Simulation summary

| crystal | space group | case | method | remark | result |
|---|---|---|---|---|---|
| In₆P₃AsSb₂ | P3m1 | - | GGA-PBEsol | - | ΔH_f -0.11 eV per atom |
| Nb₂MoS₂Se₄ | P3m1 | uniaxial [112̄0] strain of +2.4% | rev-vdW-DF2 | - | unit-cell edge length a 3.349 Å; lattice constant c 19.53 Å; mass density 5.704 g/cm³; mean nearest-neighbour (NN) spacing 2.536 Å; shortest S–X distance (X in the first shell) 2.444 Å; maximum distance from S to its first-shell neighbors 2.473 Å |
| Ca2WInO6 | Fm-3m | at 6 GPa | TM | doubtful: the average over energy may be far from the value at the Fermi level itself, and can even change the other way | D(E) averaged from about 0.2 eV below to about 0.2 eV above E_F 0.705 states/eV per atom |
| ZrOsCoGa | F-43m | - | GGA-PBEsol | - | ΔH_f -0.36 eV per atom |